Calculated properties

When Hg substituting for Cd (site 6 of 7) in Cd7S2Te5 (space group R3m) (1 in 21) is calculated with HSE06, the theoretical largest energy gap near the Fermi level is 0.954 eV and the theoretical highest occupied to lowest unoccupied eigenvalue gap is 0.954 eV.

When a (110) slab of TiCoAgAl (space group P4mm) (8.0 Å film) is calculated with r2SCAN, the γ_surf is 1.51 J/m2.

When a (11-20) slab of ScS (scandium monosulfide) (space group P6_3/mmc) (3.6 Å film) is calculated with r2SCAN, the γ_surf is 0.92 J/m2.

We ran r²SCAN+rVV10 on an In atom occupying a Sn lattice site in TlSnCl3 (thallium tin trichloride) (space group P-1) (1 in 6) and found that its net magnetic moment of the simulation cell (spin only) is 0.999 μB and its maximum site-projected spin moment is 0.377 μB.

When a (100) slab of Co3Ag2Al (space group C2/m) (8.1 Å film) is calculated with EAM (force field), the γ_surf is 1.47 J/m2.

When InGa4As3Sb2 (space group R3m) is calculated with PBEsol, the theoretical band gap is 0.00 eV.

When a Cu atom occupying an Ag lattice site in Au3Ag (space group Cmmm) (1 in 8) is calculated with GAM, the density of electronic states g(E) within roughly 0.4 eV on either side of the Fermi level is 0.263 states/eV per atom.

We ran mBEEF on a neutral O vacancy in BaIrSbO6 (space group P312) (27-atom cell) and found that its net magnetic moment of the simulation cell (spin only) is 4 μB and its maximum site-projected spin moment is 1.050 μB.

We ran r2SCAN on a Pd atom occupying a Pt lattice site in Pt2NiCu9 (space group P-3m1) (1 in 6) and found that its substitutional energy is 0.22 eV.

When S substituting for Se (next to 1 Hf and 2 Sn) in Hf2ZrSn2Se10 (space group P-1) (1 in 20) is calculated with r²SCAN+D3(BJ)-ATM (remark: doubtful: it includes the strain energy of another functional's geometry), the substitutional energy is -0.26 eV.

When NaCuCd4In2S8 (space group Amm2) is calculated with LDA (remark: doubtful: it includes the strain energy of another functional's geometry), the enthalpy of mixing ΔH_mix from the Fmm2 end members NaCd2InS4 and CuCd2InS4 is 13.26 meV per atom.

When a neutral Y antisite on the Pd site (next to 3 Tl and 6 Y) in YPdTl (space group P31m) (27-atom cell) is calculated with HSEsol, the density of electronic states g(E) within roughly 0.4 eV on either side of the Fermi level is 0.474 states/eV per atom.